First-principles data

Experimentally, Mo (bcc, Im-3m) has an electron–phonon coupling constant of 0.41 (by McMillan's formula, Coulomb pseudopotential taken as 0.13). Calculations on body-centered cubic Mo ([110], [001] shear strain component = +1.5%) with r²SCAN yield an electron-phonon coupling strength λ of 0.419 and a mean free path of electrons at 300 K of 13.28 nm. Calculations on ScAlN2 (P4/nmm) (+1.6% biaxial strain in the (001) plane) with r²SCAN yield a lattice constant a of 3.131 Å, a lattice parameter c of 8.356 Å, a D_calc of 4.053 g/cm³, a ⟨dNN⟩ of 1.988 Å, a min. Sc–1NN distance of 2.112 Å and a distance from Sc to its farthest first-shell neighbor of 2.314 Å. Calculations on TiNbC2 (#123) with PBE yield an atomic volume of 11 Å³/atom. With PBEsol, we obtain for GaAl3Sb2As2 (P-4m2) a bulk elastic modulus of 62 GPa.